Q: What does r²SCAN give for the Mg-P pair (MgSi–PSi) in quartz (SiO2) (P3221) (charge -1, C1 symmetry, local vibrational mode: the highest of 2, mainly a stretch of O-P) (remark: its lab check passed, but had no case like this; may lie within the host's longitudinal optical band)?
A: The Δω_harm (¹⁶O → ¹⁸O at an O site 1.47 Å from the defect P) is -34.6 cm^-1.